Calculated properties

cubic Mg₂ScNbO₆ (Fm3̄m) | HSE06 | formation energy: -2.51 eV per atom
NbV2CrN4 (Cmmm) | HSE06 (remark: doubtful: it includes the strain energy of another functional's geometry) | formation energy: -1.14 eV per atom
Sr2Cr2O5 (Pmmm), spins ferromagnetic | optB86b-vdW (remark: doubtful: it includes the strain energy of another functional's geometry) | formation energy: -2.52 eV per atom
1T-HfS₂ (P3̄m1) | rev-vdW-DF2 | formation energy: -1.73 eV per atom